{"compound": "(010)-oriented Ga2In3P3Sb2 surface", "space_group": "Cm", "system": "4.2-Å-thick slab", "method": "PBEsol", "surface energy [J/m2]": 0.46}
{"compound": "Al3GaIn2Sb6", "space_group": "P1", "system": "neutral Sb-site vacancy (V_Sb) (site 1 of 3), 36-atom cell, chemical potentials of the pure elements", "method": "r2SCAN", "remark": "doubtful", "formation energy [eV]": 3.07}